Simulation summary

At the r2SCAN+SOC level, Mo substituting for Nb (3-fold site) in HfNb2WC3 (R3m) (1 in 14) shows a DOS within ~0.4 eV of E_F of 0.309 states/eV per atom.
According to r2SCAN, a neutral vanadium antisite on the Al site in V2AlN (R-3m) (28-atom cell, chemical potentials of the pure elements) has a formation energy E_f of -0.35 eV.
At the r2SCAN+rVV10 level, Hf3ZrS8 (R-3m) shows a computed E_g of 1.32 eV.
According to BEEF-vdW, the (101) facet of Au2Zn2In (I4/mmm) (10.7 Å thick film) has a DOS within ~0.2 eV of E_F of 0.301 states/eV per atom.
According to r2SCAN+rVV10, KNa2VO4 (I-42m) has a CBM effective mass of 2.34 m₀.
At the LDA level, rubidium tin trichloride (RbSnCl3) (P2_1/m) shows a volume of 28.9 Å3/atom.
According to PBEsol, Hg2ZnCdS4 (Cm) has an incompressibility of 64 GPa.
At the HSE06 level, the (100) facet of La2Al2Ge (Cmcm) (6.1 Å thick film) (remark: doubtful: it includes the strain energy of another functional's geometry) shows a surface energy σ of 1.07 J/m^2.
At the vdW-DF3-opt2 level, the (001) facet of Ba4PtP (C2/c) (12.7 Å thick film) shows a computed E_g of 0.00 eV.
At the r2SCAN level, Zr2TiIr2RhIn3 (Amm2) shows a ΔE_f of -0.70 eV/atom.
According to PBEsol, the (100) facet of Ba2CoB2O6 (C2/m) (4.2 Å thick film) (remark: not the ground state) has a maximum spin magnetic moment on a single atom of 2.451 μ_B.
At the HSE06 level, Mg8In3 (C2/m) (remark: doubtful: it includes the strain energy of another functional's geometry) shows a ΔE_f of -0.09 eV/atom.
According to LDA, CsCoF3 (P6_3/mmc) has a net magnetic moment μ of 0.60 Bohr magnetons per atom.
At the HSE06 level, RuNi2Cu (R3m) (remark: doubtful) shows a net magnetic moment μ of 0.76 Bohr magnetons per atom.
At the LDA (VWN) level, the (110) surface of Ta4Al5 (I4/mmm) (12.5 Å film) (remark: doubtful: it includes the strain energy of another functional's geometry) shows a surface energy σ of 2.68 J/m^2.
According to r2SCAN, Al substituting for Ge in Ni7GeSb2P2 (I4/mmm) (1 in 4) has a DOS within ~0.4 eV of E_F of 0.395 states/eV per atom.
At the r2SCAN level, the (101) facet of CaTaGe (P4/nmm) (7.2 Å thick film) shows a DOS within ~0.2 eV of E_F of 0.618 states/eV per atom.
At the LDA level, tetragonal Cu3AsS4 shows a DOS within ~0.4 eV of E_F of 0.260 states/eV per atom.
According to r2SCAN, the (11-20) facet of Tl2MnSnCl6 (R-3) (14.8 Å thick film) (remark: not the ground state) has an average distance from each atom to its closest neighbor of 2.632 angstrom, a separation of the film's two opposite outermost atomic planes of 13.73 angstrom and a separation of the closest pair of atoms of 2.344 angstrom.
At the SG4 level, a neutral Sn-on-Ga antisite (site 3 of 4) in Ca2AgGa6Sn (P-4m2) (30-atom cell, from the pure elements) (remark: doubtful: it includes the strain energy of another functional's geometry) shows a formation energy E_f of 0.52 eV.
At the PBEsol level, LaCo2SiP (I4mm) shows a polycrystalline shear wave velocity of 3.336 km/s and a Θ_D (elastic) of 445.3 K.
At the LDA level, Si4Sn3Ge (P-43m) shows a DOS within ~0.4 eV of E_F of 0.046 states/eV per atom, a Hill-averaged shear modulus G_H of 46.47 GPa, a Hill Young's modulus E_H of 114.1 GPa, an elastic stiffness c11 of 115.7 GPa, an elastic stiffness c12 of 46.92 GPa and an elastic stiffness c44 of 56.84 GPa.
At the SOGGA level, SrCu2O3 (Pmmn) shows a DOS within ~0.4 eV of E_F of 0.300 states/eV per atom.
According to LDA, a neutral vacant Al site (8-fold site) in Ru2NiAl2 (I4mm) (25-atom cell, chemical potentials of the pure elements) (remark: doubtful: it includes the strain energy of another functional's geometry) has a formation energy E_f of 4.17 eV.